| crystal | space group | case | functional | result |
|---|---|---|---|---|
| NbMoSe2Te2 | - | atomically thin sheet | DFT (PBE) | mean nearest-neighbour distance 2.631 Å; height difference Δz between the highest and lowest atoms 3.853 Å; lattice parameter a 3.464 Å; b 6.057 Å; mean Nb-site bond distance (CN = 6) 2.700 Å |
| RuCo2NiSi8 (ruthenium cobalt nickel silicide) | Cm | sheared by +2.25% between the [001] and [010] axes | r2SCAN meta-GGA | mean nearest-neighbour distance 2.307 Å; distance from ruthenium to the closest atom in its first coordination shell 2.398 Å; longest Ru–X distance (X = first-shell neighbor) 2.432 Å |
| ordered Mg0.4Zn0.6O | Imm2 | +2% strain along the [100] axis, no transverse cell relaxation | DFT (PBEsol) | mean nearest-neighbour distance 1.983 Å; distance from oxygen to the closest atom in its first coordination shell 1.980 Å; longest O–X distance (X = first-shell neighbor) 1.999 Å |
| ThZr2O6 | C2/m | on the lattice of ThTi2O6 | r2SCAN meta-GGA | mean nearest-neighbour distance 1.997 Å; mean Zr-site bond distance (CN = 6) 2.045 Å |
| HfS2 (hafnium(IV) sulfide) | - | atomically thin sheet | DFT (PBE) | mean nearest-neighbour distance 2.558 Å; height difference Δz between the highest and lowest atoms 2.897 Å; lattice parameter a 3.652 Å; mean Hf-site bond distance (CN = 6) 2.558 Å |
| BiSbTe2 | P3m1 | -3.6% biaxial strain in (0001), no Poisson relaxation | PBE+D3(BJ) | mean nearest-neighbour distance 3.008 Å; distance from tellurium to the closest atom in its first coordination shell 2.965 Å; longest Te–X distance (X = first-shell neighbor) 3.282 Å |
| W2MoSi6 (tungsten molybdenum silicide) | C222 | sheared by +6.75% between the [100] and [001] axes | DFT (PBE) | mean nearest-neighbour distance 2.528 Å; distance from silicon to the closest atom in its first coordination shell 2.525 Å; longest Si–X distance (X = first-shell neighbor) 2.735 Å |
| Zr3Si3N8 | R-3m | lattice parameters set to Zr3Ge3N8 values | DFT (PBEsol) | mean nearest-neighbour distance 2.029 Å; mean Si-site bond distance (CN = 6) 2.011 Å |
| WMoS4 | Cc | on the lattice of WMoSe4 | rev-vdW-DF2 | mean nearest-neighbour distance 2.443 Å; mean S-site bond distance (CN = 3) 2.448 Å |
| ordered PbHf0.8Zr0.2O3 | Cmm2 | +2% biaxial strain in (001), no Poisson relaxation | DFT (PBE) | mean nearest-neighbour distance 2.159 Å; distance from zirconium to the closest atom in its first coordination shell 1.978 Å; longest Zr–X distance (X = first-shell neighbor) 2.269 Å |
| Cd6ZnSTe6 | Cm | +1% biaxial strain in (100), no Poisson relaxation | DFT (PBEsol) | mean nearest-neighbour distance 2.697 Å; distance from cadmium to the closest atom in its first coordination shell 2.548 Å; longest Cd–X distance (X = first-shell neighbor) 2.838 Å |
| TaVS5 (tantalum vanadium sulfide) | I4mm | lattice parameters set to TaNbS5 values | DFT (PBE) | mean nearest-neighbour distance 2.306 Å; mean V-site bond distance (CN = 5) 2.317 Å |